DFT results

We ran DFT-HSE06 on the P_Si–P_C complex in 4H-SiC (space group No. 186) (4H polytype, charge +1, spin 1/2, on the hexagonal site of C and the quasi-cubic site of Si, about Cs symmetry, nucleus: Si with 4 C at 1.87 to 1.91 Å, 3.11 Å from the atom with the most spin, mean of 2 alike) (remark: this charge is never the stable one; rough, as it's sensitive to the k-mesh; the isotropic part lacks core polarization) and found that its Si-29 contact hyperfine constant is -16.9 MHz and its anisotropic part b of the silicon-29 hyperfine interaction (where A∥ = a + 2b) is -1.22 MHz.